magnesium aluminate spinel in Fd-3m, no. 227, +1.5% strain applied along the [111] axis
functional: r2SCAN
reflectance at 589 nm: 6.567 %
n(589 nm): 1.689
k at 589 nm: 0.000
n(193 nm): 1.950
k at 193 nm: 0.145
experiment: unstrained MgAl2O4 (spinel, Fd-3m): refractive index 1.72 (visible light)

Bi$_2$SiN$_2$O$_2$ in P-3m1, no. 164
functional: GW (G0W0 from r2SCAN)
reflectance at 589 nm: 25.46 %
n(589 nm): 3.035
k at 589 nm: 0.065
n(193 nm): 2.086
k at 193 nm: 1.635